Calculated properties

compound	symmetry	theory	shear modulus G [GPa]	Young's modulus [GPa]
monoclinic LiY2AgTe4	#10	r2SCAN+rVV10	23	58